DFT results

InGaZnO<sub>4</sub> in the amorphous phase, In atom (neighbours O at 2.01, 2.07, 2.09 and 2.17 Å; nearest metal Ga at 3.34 Å; 3.97 Å from the defect) at interstitial H (charge 0; as H on metal; nearest metals Zn at 1.8 Å, Zn at 2.7 Å, Ga at 3.0 Å, Ga at 3.3 Å and Ga at 3.3 Å) by LAK on r2SCAN geometries (remark: a learned potential made the glass; the isotropic part lacks core polarization; this form is never the stable one in HSE06) => isotropic ¹¹⁵In hyperfine coupling -13.5 MHz, principal ¹¹⁵In hyperfine value (smallest in size) -11.8 MHz, principal ¹¹⁵In hyperfine value (middle in size) -14.1 MHz, principal ¹¹⁵In hyperfine value (largest in size) -14.5 MHz